First-principles data

r2SCAN run on InGa3AsSb3 in R3m finished: unit-cell parameter a = 4.333 Å, unit cell dimension c = 42.62 Å, density ρ = 5.494 g/cm³, average nearest-neighbor distance = 2.608 Å